Calculated properties

compound & symmetry & system & theory & computed band-gap energy [eV] \\
\hline
WMo5N3 & P3m1 & +1% biaxial strain in the (0001) plane & DFT (r2SCAN) & 0.00 \\
VWB4 & Pmmm & +2% uniaxial strain along [100] & hybrid DFT (HSE06) & 0.00 \\
Zr2V2SSe7 & P3m1 & - & HSE06+D3(BJ) & 0.00 \\
Cu$_{2}$AlBO$_{4}$ & I-4 & - & hybrid DFT (HSE06) & 2.15 \\